## T-phase (P42/nmc) HfO2 (112) film with 8 layers of metal ions and vacuum on both sides, orientation given for a 3.6 × 3.6 × 5.2 Å bulk cell, top and bottom each with 1 × (O exchanged for 2 F) per 36 Å²
r2SCAN on r2SCAN+rVV10 geometries results
remark: not checked against measurements; it may have no barrier to the lower form; only metastable
surface energy (mean of both faces, relative to the crystal and free HF and H2O at 0 K): 0.28 J/m²
E_form referenced to monoclinic P21/c bulk and free molecular HF and H2O at 0 K: 228.0 meV per cation
surface reaction energy for HF on the bare film, per O swapped for 2 F with H2O eliminated (negative if downhill): -3.519 eV
absolute vacuum-level difference between the two surfaces: 0.02 eV

## a free-standing (110) film of 8 cation layers cut from polar orthorhombic (Pca21) ZrO2, polar axis c, at +1.5% biaxial strain, bare
r2SCAN+rVV10 results
remark: not checked against measurements
surface energy (mean of both faces, relative to the equally strained crystal): 1.81 J/m²
energy difference ΔE relative to the undeformed monoclinic (P21/c) bulk crystal: 593.2 meV per cation
bulk energy difference ΔE (equally strained parent crystal minus unstrained monoclinic P21/c): 53.7 meV per cation
absolute vacuum-level difference between the two surfaces: 0.00 eV